We ran PET-MAD-S 1.6 (machine-learned potential) on NY3Zn in Pm-3m and found that its E_form is -0.92 eV/atom.